DFT results

C1 Si1 Ti2 (P4/mmm, no. 123) by DFT-LDA (remark: doubtful: the cell and its end members may not have kept one structure) → TiC–TiSi mixing energy (Fm-3m endmembers as reference) 429.8 meV/atom